First-principles data

When the etch step (*O)3Si(OH) + HF(g) + NH3(g) → (*O)3SiF + H2O(g) + NH3(g) (HF replacing OH, with NH3 as the proton's relay) on α-cristobalite SiO2(101) with 4.9 single silanols per nm² (1.63 nm² cell) is calculated with transition-state theory on rev-vdW-DF2//r2SCAN+rVV10 (remark: r2SCAN+rVV10 missed its lab check on barriers; a higher saddle may lie on the way; other bonds change too; the products lie above the transition state; the saddle covers only a later part of the step), the base-10 logarithm of the forward rate constant in s⁻¹ at 25 °C, with the adsorbed state as the initial state is -6.8, the base-10 logarithm of the forward rate constant in s⁻¹ at 250 °C, with the adsorbed state as the initial state is 2.1 and the base-10 logarithm of the forward rate constant in s⁻¹ at 600 °C, with the adsorbed state as the initial state is 6.9.
When the etch step (*N)2SiF2 + HF(g) + NH3(g) → (*N)SiF3 + *NH + NH3(g) (HF breaking the Si-N back bond, with NH3 as the proton's relay; once the site has reacted with 1 HF; the site also has a dative bond to *NH2) on β-Si3N4(0001) with 6.0 OH and 6.0 NH per nm² (1.50 nm² cell) is calculated with transition-state theory on RPBE//r2SCAN+rVV10 (remark: r2SCAN+rVV10 missed its lab check on barriers; a higher saddle may lie on the way; a lower path may exist; a proton is already shared or passed in the adsorbed state; the saddle covers only a later part of the step; the surface is metastable, as it has a lower form), the log10 of the forward rate constant (s⁻¹) at 25 °C, starting from the adsorbed reactant is -21.1, the log10 of the forward rate constant (s⁻¹) at 250 °C, starting from the adsorbed reactant is -6.5 and the log10 of the forward rate constant (s⁻¹) at 600 °C, starting from the adsorbed reactant is 1.4.
We ran transition-state theory on rev-vdW-DF2//r2SCAN+rVV10 on the reaction AlCl3(g) → AlCl2* + Cl* (dissociative adsorption; AlCl2 goes to the N rest atom and Cl to the In adatom) at an adatom and the nearest rest atom (bare In and bare N) on InN(000-1)-(2×2)-In_ad, clean surface (slab model with a 1.30 nm² lateral cell) (remark: r2SCAN+rVV10 missed its lab check on barriers; the saddle may be that of another motion) and found that its base-10 logarithm of the rate constant (s⁻¹) at 400 °C, with the adsorbed state as the initial state is 8.1, its base-10 logarithm of the rate constant (s⁻¹) at 550 °C, with the adsorbed state as the initial state is 9.1 and its base-10 logarithm of the rate constant (s⁻¹) at 700 °C, with the adsorbed state as the initial state is 9.8.
We ran transition-state theory on HSE06-D3(BJ)//r2SCAN+rVV10 on the reaction Si-H* + Ta(NMe2)5 → Si-NMe2* + TaH(NMe2)4 (ligand's swap with surface hydrogen) on Si(100)-(2×1) with a monolayer of hydrogen (one H on every dimerized Si) (simulation box cross-sectional area: 1.18 nm2) (remark: not checked against measurements) and found that its log_10 k(100 °C) for barrier crossing by the adsorbed reactant (k in s⁻¹) is -5.8, its log_10 k(200 °C) for barrier crossing by the adsorbed reactant (k in s⁻¹) is -2.1, its log_10 k(300 °C) for barrier crossing by the adsorbed reactant (k in s⁻¹) is 0.3 and its log_10 k(400 °C) for barrier crossing by the adsorbed reactant (k in s⁻¹) is 2.0.
We ran transition-state theory on rev-vdW-DF2//r2SCAN+rVV10 on the reaction CH3* + H* → CH4(g) (recombinative desorption) at the two atoms of one dimer (Ge-CH3 and Ge-H) on Ge(001)-(2×1) with all other surface sites capped by Cl (slab model with a 2.56 nm² lateral cell) (remark: r2SCAN+rVV10 missed its lab check on barriers) and found that its log10 of the rate coefficient in s⁻¹ for crossing the barrier from the path's starting point at 300 °C is -4.0, its log10 of the rate coefficient in s⁻¹ for crossing the barrier from the path's starting point at 400 °C is -1.3 and its log10 of the rate coefficient in s⁻¹ for crossing the barrier from the path's starting point at 500 °C is 0.6.
When the reaction O-H* + O-AlCl2* → (O)2AlCl* + HCl (later ligand exchange; following O-H* + AlCl3 → O-AlCl2* + HCl; the grafted Al is bonded to one O and two OH of the surface) on hydroxylated α-Al2O3(0001), with 15.3 bridging OH per nm² (1.37 nm² cell) is calculated with transition-state theory on HSE06-D3(BJ)//r2SCAN+rVV10 (remark: r2SCAN+rVV10 missed its lab check on barriers; the products lie above the transition state), the log10 k (k in s⁻¹) at 100 °C is 6.5, the log10 k (k in s⁻¹) at 200 °C is 7.8, the log10 k (k in s⁻¹) at 300 °C is 8.6 and the log10 k (k in s⁻¹) at 400 °C is 9.2.